Simulation summary

Compound & Symmetry & System & Method & Remark & Formation energy [eV] \\
\hline
orthorhombic La₃Pt₄Ge₄ & Immm, #71 & neutral Ge self-interstitial, 33-atom host supercell, chemical potentials taken from the elemental phases & DFT-r2SCAN & - & 1.90 \\
Mg7Sb & P-6m2 & neutral Mg-on-Sb antisite, 48-atom cell, Mg-rich & r2SCAN+D3(BJ) & doubtful: it includes the strain energy of another functional's geometry & 0.19 \\
monoclinic TiVW₄N₆ & Pm, #6 & neutral W vacancy (site 2 of 4), 24-atom host supercell, chemical potentials taken from the elemental phases & r2SCAN+SOC & doubtful: it includes the strain energy of another functional's geometry & -1.56 \\
monoclinic Mo₆MnTe₆ & C2/m, #12 & neutral Mo self-interstitial, 26-atom host supercell, chemical potentials taken from the elemental phases & rVV10 & not the ground state; doubtful & 2.22 \\
tetragonal CaIn₂Bi & P4/mmm, #123 & neutral Ca self-interstitial, 32-atom host supercell, chemical potentials taken from the elemental phases & DFT-HSE06 & doubtful: it includes the strain energy of another functional's geometry & 0.47 \\
Sn4S3Se4Te & R3m & neutral S vacancy, 24-atom cell, from the pure elements & DFT-PBEsol & - & 1.23 \\
CdZnIn4O8 & R3m & neutral Cd-on-Zn antisite, 56-atom cell, from the pure elements & r2SCAN+D4 & - & 0.68 \\
tetragonal Hf₄FePt & P4/mcc, #124 & neutral interstitial O, 24-atom host supercell, chemical potentials taken from the elemental phases & DFT-HSE06 & doubtful: it includes the strain energy of another functional's geometry & -4.38 \\
FeRhPdZn & F-43m & neutral Rh vacancy, 32-atom cell, from the pure elements & PET-OMat-S (machine-learned potential) & - & 1.45 \\
orthorhombic ordered Cd₀.₂₅Zn₀.₇₅S₀.₇₅Se₀.₂₅ & Amm2, #38 & neutral Zn antisite on the Cd site, 32-atom host supercell, chemical potentials taken from the elemental phases & DFT (LDA) & doubtful: it includes the strain energy of another functional's geometry & -0.28 \\
tetragonal ScTiAl₆ & P4/mmm, #123 & neutral Al antisite on the Ti site, 64-atom host supercell, chemical potentials taken from the elemental phases & r2SCAN+D3(BJ)-ATM & - & 2.13 \\
orthorhombic Cs₂AuBi & Cmcm, #63 & neutral Bi antisite on the Au site, 32-atom host supercell, chemical potentials taken from the elemental phases & rMS-RPBEl & doubtful: it includes the strain energy of another functional's geometry & 1.06 \\
SrRh2Ga2 & I4/mmm & neutral Ga vacancy, 25-atom cell, from the pure elements & PET-OMat-S (machine-learned potential) & - & 2.71 \\
CaPdPtGe2 & I-4m2 & neutral Ge vacancy, 25-atom cell, from the pure elements & DFT-HSE06 & doubtful: it includes the strain energy of another functional's geometry & 1.35 \\
orthorhombic Sc₂InN₃ & Pmmm, #47 & neutral Sc vacancy (site 2 of 3), 48-atom host supercell, chemical potentials taken from the elemental phases & DFT-r2SCAN & - & 9.64 \\
Ga4Al3P3As4 & Cm & neutral As-on-Al antisite (next to 1 As and 3 P), 28-atom cell, from the pure elements & DFT-r2SCAN & - & 3.04 \\
ZrNb5N6 & R32 & neutral Nb-on-Zr antisite, 48-atom cell, from the pure elements & DFT-PBEsol & - & 1.00 \\
W4MoS7Se3 & Cm & neutral W interstitial, 30-atom cell, from the pure elements & SCAN+rVV10 & doubtful: it includes the strain energy of another functional's geometry & 4.56 \\
tetragonal Sc₂Rh₅P₂ & P4/mmm, #123 & neutral interstitial B, 36-atom host supercell, chemical potentials taken from the elemental phases & DFT-HSE06 & doubtful: it includes the strain energy of another functional's geometry & 0.83 \\
tetragonal FeCo₁₄Ge & P4/mmm, #123 & neutral interstitial O, 32-atom host supercell, chemical potentials taken from the elemental phases & DFT-r2SCAN & doubtful: it includes the strain energy of another functional's geometry & 0.81 \\
monoclinic Ag₂AuGaF₆ & C2/m, #12 & neutral interstitial O, 30-atom host supercell, chemical potentials taken from the elemental phases & SevenNet-l3i5 (machine-learned potential) & - & 1.40 \\
triclinic ordered Hf₀.₇₅Zr₀.₂₅S₀.₅Se₁.₅ & P1, #1 & neutral Hf vacancy (next to 2 S and 4 Se), 36-atom host supercell, chemical potentials taken from the elemental phases & r2SCAN+D3(BJ)-ATM+SOC & doubtful: it includes the strain energy of another functional's geometry & 7.80 \\
hexagonal SnSSe & P6₃mc, #186 & neutral Se vacancy, 24-atom host supercell, chemical potentials taken from the elemental phases & r2SCAN+D3(BJ) & - & 1.69 \\
Mg10LaPd2 & P-1 & neutral H interstitial, 26-atom cell, from the pure elements & PET-OMAD-S (machine-learned potential) & - & -0.44 \\
tetragonal HgZn₂SSe₂ & I4̄m2, #119 & neutral S self-interstitial, 30-atom host supercell, chemical potentials taken from the elemental phases & WC & doubtful: it includes the strain energy of another functional's geometry & 1.09 \\
orthorhombic MgFeCr₄O₈ & Imm2, #44 & neutral Fe antisite on the Cr site (site 2 of 2), 28-atom host supercell, chemical potentials taken from the elemental phases & rMS-RPBEl & doubtful: it includes the strain energy of another functional's geometry & 1.92 \\
Sr3PdGa3 & P-1 & neutral Ga vacancy (next to 2 Ga), 28-atom cell, from the pure elements & DFT-PBEsol & - & 1.07 \\
monoclinic Ru₅Al₆ & C2/m, #12 & neutral Al vacancy (6-fold site), Al-rich limit, 33-atom supercell & r2SCAN+D3(BJ)-ATM & - & 4.18 \\
rhombohedral ThOHCl & R3̄m, #166 & neutral O vacancy, 32-atom host supercell, chemical potentials taken from the elemental phases & r2SCAN+D4 & - & 6.48 \\
trigonal Mg₂PbF₆ & P3̄1m, #162 & neutral Mg self-interstitial, 27-atom host supercell, chemical potentials taken from the elemental phases & SevenNet-l3i5 (machine-learned potential) & - & 1.39 \\
tetragonal PdZn₃ & I4/mmm, #139 & neutral Pd vacancy, Zn-rich limit, 36-atom supercell & DFT-HSE06 & doubtful: it includes the strain energy of another functional's geometry & 0.60 \\
HgZnTe2 & C222 & neutral Te-on-Zn antisite (site 2 of 2), 24-atom cell, from the pure elements & DFT (LDA) & doubtful: it includes the strain energy of another functional's geometry & 1.93 \\